RbAg2SbS4 (space group P3221, no. 154), on the r2SCAN+rVV10 structure / DD-RSH-CAM with spin-orbit coupling / calculated direct band gap: 2.50 eV